Formula	Case	Theory	Remark	Average Nb–O bond distance for coordinated phosphoryl groups [Å]	Average niobium–oxo bond length [Å]	Mean bond length ⟨Nb–OH⟩ [Å]	Mean Nb–O(water) bond distance [Å]	Number of hydrogen bonds donated to outer-sphere water molecules	Number of solute–outer water hydrogen bonds with the solute as acceptor
aqueous-phase [NbO(C$_{2}$H$_{6}$O$_{7}$P$_{2}$)(OH)(H$_{2}$O)$_{2}$]	octahedral, singlet, ligand bound by 2 phosphoryl O, protonated at alcohol O and phosphoryl O ×2; ligand, in any protonation state: 1-hydroxyethane-1,1-diphosphonate	B3LYP-D4/C-PCM with 12 explicit outer waters	a species often fell apart among outer waters	2.042	1.736	1.919	2.259	5	7